Computed values

When the reaction O-H* + Hf(MeCp)2Me2 → O-Hf(MeCp)Me2* + MeCpH (Hf(MeCp)2Me2 = dimethylbis(methylcyclopentadienyl)hafnium) on a-HfO2 slab with 6.7 surface OH per nm² (1.19 nm² cell, gas at 10 Pa) is calculated with transition-state theory on ωB97M-V//r2SCAN+rVV10 (remark: r2SCAN+rVV10 missed its lab check on sticking probabilities; a lower path may exist; crowded by its periodic images; one patch of a glass that a learned potential made; with estimated vibrations), the log10 of the rate constant of the reaction from the adsorbed state in s⁻¹ (250 °C) is -3.6.
When the vanadium interstitial in Si-I (charge +1, spin 2, about D2d symmetry, nucleus: V with 10 Si at 2.47 to 2.75 Å, part of the defect and with the most spin) is calculated with HSE06 (remark: the ground state is unsure), the net spin on the atom (in its Voronoi cell) is 2.790 electrons, the net s spin on the atom (in its PAW sphere) is 0.023 electrons, the net p spin on the atom (in its PAW sphere) is 0.027 electrons and the net d spin on the atom (in its PAW sphere) is 2.529 electrons.
We ran ωB97X-D3(BJ) on gaseous GaMe2(OCH2CF3)⁻ (doublet, anion of: dimethyl(2,2,2-trifluoroethoxo)gallium) and found that its Hirshfeld charge on the Ga atom is 0.13 e, its least positive Hirshfeld charge on one methyl ligand is -0.31 e, its most positive Hirshfeld charge on one methyl ligand is -0.30 e, its Hirshfeld charge on the 2,2,2-trifluoroethoxo ligand is -0.51 e, its Hirshfeld spin population on the Ga atom is 0.71 and its lowest Hirshfeld spin population on one methyl ligand is 0.10.
We ran ωB97M-V//ωB97X-D3(BJ) on SbO2(OH)⁻(g) → SbO(OH)(g) + O⁻(g) (remark: not checked against measurements) and found that its dissociation energy at 0 K is 3.63 eV.